With Boltzmann equation in PET-MAD, on a structure that the potential relaxed and DFT didn't, we obtain for tetragonal Ga2GeSe (I-42d) (temperature: 300) a mean phonon thermal conductivity κph at 300 K for isotopically pure material (Boltzmann transport, machine-learned force field) of 9.06 W/mK, an average phonon linewidth-to-frequency ratio at 300 K from the Boltzmann transport equation with a machine-learned interatomic potential of 1.39 %, an off-diagonal share of the lattice thermal conductivity at 300 K in an MLIP-based BTE calculation of 1.90 %, a MLIP-BTE ratio of four-phonon to total scattering for heat-conducting modes at T = 300 K of 11.3 % and a MFP below which phonons contribute 50% of κ_lat at 300 K (ML potential, BTE) of 88.9 nm.